Calculated properties

crystal & space group & system & method & remark & DOS within ~0.4 eV of E_F [states/eV per atom] \\
\hline
PdPt & P4/mmm, no. 123 & (3,3) superlattice & DFT (PBEsol) & doubtful & 1.546 \\
ordered Zr0.5Ti0.5 & P-6m2, no. 187 & (1,1) superlattice & SCAN & - & 1.072 \\